Computed values

Crystal; Space group; Functional; Remark; Alloy formation enthalpy from the P6/mmm parent compounds ZrB₂ and ScB₂ [meV/atom]
Zr₂ScB₆; R3̄m; DFT-PBE; doubtful: it includes the strain energy of another functional's geometry; -9.638